Computed values

- HfCl2* → HfCl* + Cl* on Hf/N-terminated HfN(100): harmonic transition-state theory on optB88-vdW//rev-vdW-DF2 (remark: the same calculation in rev-vdW-DF2 missed its lab check on barriers; the program warned about an electronic state) base-10 logarithm of the per-site reverse rate constant in s⁻¹ at 300 °C and unit coverages 9.3
- amorphous In-Ga-Zn oxide (In:Ga:Zn = 2:1:3), Ga atom (with a share of the trapped electrons; neighbours O at 1.85, 1.93 and 1.98 Å; nearest metal Ga at 2.41 Å; 4.66 Å from the defect) at interstitial H (charge -1; as a hydroxyl; nearest metals Ga at 2.4 Å, Zn at 2.5 Å, Zn at 2.5 Å, In at 2.5 Å and Zn at 2.6 Å): r²SCAN (remark: not checked against measurements; a learned potential made the glass; it may ionize in a larger cell; metals trap two of the electrons, and in HSE06 such forms are almost never as stable as charge +1; includes a lasting rearrangement of the glass; without the cell's charged background, about 0.2 eV higher per unit of positive charge; with the core hole its sign may differ) Ga 1s binding energy shift in the initial-state approximation, relative to the Ga mean in the pristine film -0.02 eV, ΔEB(Ga 1s, initial state) with respect to the same site in the defect-free cell -0.11 eV
- intermediate in the aqueous oxidation of the Si-Ge bond of SiH(SiH3)2-GeH3 (a cluster model of SiGe) by H2O2, 3 further explicit waters, etchant at 1 mol/L, multistep oxidation; at this point: adduct: ωB97M-V/SMD//B3LYP-D4 Wiberg bond index of the Si–Ge bond to the leaving group 0.73, IAO atomic charge at the Si centre 0.34 e, IAO atomic charge on the departing Ge atom 0.00 e, Wiberg bond order (WBO) of the new silicon–oxygen bond 0.33
- gaseous YH2(NH2), name: amidodihydridoyttrium: CCSD(T)//ωB97X-D3(BJ) (remark: not checked against measurements) vertical IE 9.13 eV, IE_ad (rearranged cation structure) 6.96 eV, vertical electron affinity EA_v 0.30 eV, adiabatic electron affinity EA_ad 0.65 eV, anion vertical electron detachment energy (VEDE) 0.80 eV
- gas-phase ion-pair dissociation e⁻ + BFCl → BF⁺ + Cl⁻ + e⁻: PBE0-D3(BJ)//ωB97X-D3(BJ) (remark: not checked against measurements) thermodynamic threshold energy at 0 K 10.48 eV
- a-SiO2 (4.1 OH/nm²), WCl5 adsorbed on a full inhibitor layer of acetic acid (bound by AcOH + OH* → C2H3O2* + H2O; 3.4 per nm²), 1.45 nm² cell: r2SCAN+rVV10 (remark: one patch of a glass that a learned potential made; the slab has a lower form) nearest-neighbor distance from the molecule's W to inhibitor O 2.07 angstrom, h(W) of the precursor above the uppermost heavy atom of the unperturbed layer 0.2 angstrom, Bader net charge of the adsorbate -0.10 e
- gas-phase reaction Cu(nacnac)(N2) → Cu(nacnac) + N2, nacnac: N,N'-dimethyl-2,4-pentanediiminato: ωB97M-V//PBE0-D3(BJ) (remark: this method missed its lab check) BDE_298 41.8 kJ mol⁻¹, ΔGr at 298 K and 1 bar 1 kJ mol⁻¹, ΔGr at 500 K and 1 bar -29 kJ mol⁻¹, ΔGr at 700 K and 1 bar -58 kJ mol⁻¹
- hexagonal Ru (P63/mmc), hop of a single Mn impurity into an adjacent Ru vacancy, 2.64 Å jump with fractional vector 0.33, 0.67, 0.5: GGA-PBEsol (remark: not checked against measurements) activation barrier for the jump 1.46 eV
- tetragonal HfO2 (P42/nmc), clamped to the polar phase's (111) plane at -3% biaxial strain, in its own lowest orientation: r²SCAN (remark: not checked against measurements; the tetragonal cell is distorted, and is tetragonal only on average) short lattice constant of the pseudocubic cell 5.134 angstrom, intermediate-length cell edge in the pseudocubic setting 5.147 angstrom, longest pseudocubic axis 5.412 angstrom
- CH3C(O)2CHC(CH3)O* → acac* + O* on the Ir(111) surface, acac: acetylacetonate: rev-vdW-DF2 (remark: this method missed its lab check) energy barrier for the surface reaction from the adsorbed initial state 0.76 eV
- SiCl4 on clean Cu(111), coverage 1.14 per nm², intact: vdW-DF2 (remark: the same calculation in r2SCAN+rVV10 missed its lab check; at best metastable, as a reacted form is lower in r2SCAN+rVV10) adsorption energy, defined as E(adsorbate/surface) − E(surface) − E(free adsorbate) -0.36 eV
- 2H-MoS2 (P63/mmc), point defect Mn_Mo: DD-RSH-CAM (remark: this method missed its lab check on levels) zero-phonon line for hole capture in charge state -2 1.14 eV
- gaseous GeHMe, name: hydrido(methyl)germanium: ωB97M-V//ωB97X-D3(BJ) Ge 4p character of the excess-electron orbital in the relaxed anion 97 %, excess-electron orbital RMS radius (optimised anion) 2.1 angstrom
- amorphous Si2N2O with 1.7 NH2, 3.4 OH and 3.4 NH per nm², reaction O-[C3H9Si]* + MoCl5 → O-MoCl4* + [C3H9Si]Cl at a full inhibitor layer of (dimethylamino)trimethylsilane (bound by SiMe3(NMe2) + H* → SiC3H9* + C2H7N; 2.5 per nm²), less one molecule per cell,, 1.18 nm² cell: optB88-vdW//r2SCAN+rVV10 (remark: not checked against measurements; its edge-sharing tetrahedra may be unusually reactive; one patch of a glass that a learned potential made; the slab has a lower form) saddle-point energy relative to the isolated reactants 1.35 eV, Ea from the adsorbed state 2.25 eV, ΔE_rxn (separated reactants → separated products) 0.10 eV
- a-InGaZnO (In:Ga:Zn = 5:1:6), In atom (bonded to 4 O at 1.99 to 2.09 Å), defect-free, quenched sample 3: HSE06 on r2SCAN geometries (remark: such values missed their lab check, which had only other elements; a learned potential made the glass) nuclear quadrupole interaction constant C_Q(¹¹⁵In) 340 MHz
- polar orthorhombic (Pca21) HfO2 with Ce on 6.25% of the cation sites, (111) film at -3% biaxial strain, one quasi-random Hf30Ce2O64 cell: GGA-PBEsol (remark: not checked against measurements) orientationally averaged static dielectric constant, clamped cell 22.6, low-frequency dielectric constant along the growth direction at constant strain 24.7, mean optical dielectric constant 5.34, static k value along the long a-axis at fixed strain 19.8, clamped static relative permittivity along b 24.0, low-frequency dielectric constant along [001], the polar axis, at constant strain 24.0
- NiAs-type SnCu: RPBE + Boltzmann transport (remark: the same calculation in r2SCAN missed its lab check) ρa(373 K), phonon-limited 8.15 uOhm cm, c-axis phonon-limited resistivity at 373 K 11.1 uOhm cm, phonon-limited electrical resistivity at 373 K, averaged over directions 8.94 uOhm cm
- gaseous SiH2(SMe2), name: (dimethyl sulfide)dihydridosilicon: ωB97M-V without VV10//ωB97X-D3(BJ) molecular dipole moment 4.66 D
- adlayer of iPr-amd on Al/Ni-terminated NiAl(110), 1.64 nm² cell, iPr-amd: N,N'-diisopropylacetamidinate: rev-vdW-DF2 (remark: not checked against measurements; a forced packing, past saturation) coverage-dependent average formation energy per adsorbate, θ = 2.4 nm⁻², relative to CH4, NH3 and H2 in the gas phase 6.62 eV
- tetragonal (P42/nmc) HfO2 with Ca on 3.12% of the cation sites and compensating vacancies on 1.56% of the O sites, stress-free, one quasi-random Hf31CaO63 cell: r²SCAN (remark: not checked against measurements; the tetragonal cell has distorted in this method) short lattice constant of the pseudocubic cell 5.072 angstrom, intermediate-length cell edge in the pseudocubic setting 5.087 angstrom, longest pseudocubic axis 5.204 angstrom
- w-AlN, point defect C_Al, charge 0, spin 1/2, about Cs symmetry, nucleus: Al with 4 N at 1.85 to 1.99 Å, 3.06 Å from the atom with the most spin, mean of 2 alike: PBEsol on HSE06 geometries (remark: the isotropic part lacks core polarization) isotropic component of the aluminum-27 hyperfine interaction 17.7 MHz, b(²⁷Al) = (A∥ − A_iso)/2 1.44 MHz
- atomic Si adsorbed on Si-terminated NiSi2(111), 1.15 nm² cell: RPBE//rev-vdW-DF2 (remark: not checked against measurements) adsorbate formation energy averaged over the layer, 0.9 nm⁻², with chemical potentials set by SiH4(g) and H2(g) 0.02 eV, adsorbate formation energy averaged over the layer, 2.6 nm⁻², with chemical potentials set by SiH4(g) and H2(g) 0.10 eV, adsorbate formation energy averaged over the layer, 7.8 nm⁻², with chemical potentials set by SiH4(g) and H2(g) 0.14 eV, adsorbate formation energy averaged over the layer, 15.6 nm⁻², with chemical potentials set by SiH4(g) and H2(g) 0.16 eV
- amorphous indium gallium tin oxide with In:Ga:Sn = 1:1:1: r²SCAN (remark: a learned potential made the glass; not checked against measurements) 4-fold coordinated In fraction 3 %, 5-fold coordinated In fraction 32 %, 6-fold coordinated In fraction 61 %, 7-fold coordinated In fraction 3 %, 8-fold coordinated In fraction 1 %
- Si (Fd-3m), cleavage through a sheet of N on Si sites in the (111) plane, 1.95 N per nm² or 1 per 4 primitive cells of the plane, neutral cell, cut between atomic planes 2.36 Å apart: r2SCAN+rVV10 on r2SCAN geometries (remark: not checked against measurements; may depend on the slab's thickness; less certain, as the guest may lift the face's reconstruction) change in relaxed ideal work of fracture per N atom (energy at the new surface minus that in the bulk, negative if embrittling) -1.38 eV, relative shift of the relaxed separation work from the pure-crystal value -13.0 %, energy per unit cross-sectional area to cleave into two relaxed surfaces 2.87 J/m²
- amorphous In-Ga-Zn oxide (In:Ga:Zn = 1:3:6), Zn atom (neighbours O at 1.92, 2.00 and 2.07 Å; nearest metal Ga at 2.89 Å; 1.8 Å from the defect) with the most spin in its sphere at an O vacancy (charge +1; the missing O was bonded to 1 In, 1 Ga and 2 Zn; nearest metals Zn at 1.8 Å, Zn at 1.9 Å, Ga at 2.3 Å, In at 2.5 Å and Zn at 2.8 Å): LAK on r2SCAN geometries (remark: a learned potential made the glass; this form is never the stable one in HSE06) Ns↑ − Ns↓ in the atom's PAW sphere 0.065 electrons, p-orbital spin population in the atom's PAW sphere 0.053 electrons, d-orbital spin population in the atom's PAW sphere -0.001 electrons
- Mg on Sn's site in free-standing monolayer 1T-SnSe2: HSE (remark: such sites, shapes and spins missed their lab check) Bader charge on Mg (q = -2) 1.66 e
- gaseous PdF4, name: palladium tetrafluoride: PBE0-D3(BJ)//ωB97X-D3(BJ) (remark: the singlet is spin-contaminated, so the true gap is probably about twice this) electronic energy difference (singlet minus triplet) 0.16 eV
- free pair of neutral aluminum and xenon atoms, lowest electronic state found, relative to the separate atoms: scalar-relativistic PBE0 (remark: not checked against measurements) interaction energy ΔE_int at 3.25 Å 0.009 eV, interaction energy ΔE_int at 3.5 Å -0.024 eV
- Y6Pt13Al4 (Im-3m), r2SCAN structure: LAK average Fermi velocity 4.83 ×10⁵ m/s
- wurtzite GaN with 8.33% Sc on the cation sublattice, (0001) film at 0% biaxial strain, one quasi-random Ga44Sc4N48 cell: r2SCAN+rVV10 (remark: not checked against measurements) ε⊥^S (static, E ⊥ c) 9.84, c-axis static dielectric constant, strain-clamped 11.10
- TaHI4 surface species on an Al3Ta(110) slab with aluminum termination: RPBE//rev-vdW-DF2 (remark: the same calculation in rev-vdW-DF2 missed its lab check) formation energy w.r.t. Ta(s) + HI(g) + H2(g) -4.12 eV
- bare W(110), ordered monolayer of the phosphonic acid C6H6F9O3P (R-PO(OH)2 → RPO3H* + ½ H2, R = 1H,1H,2H,2H-perfluorohexyl), 2.83 molecules per nm², 1 per cell: rev-vdW-DF2 (remark: not checked against measurements) per-molecule reaction energy ΔEr (from the uncoated surface and gaseous reactant, ΔEr < 0 favorable) -2.85 eV, energy change per unit area on reaction of the gas with the uncoated surface (negative if energy is released) -8.1 eV/nm², work function Φ of the uncoated substrate 5.11 eV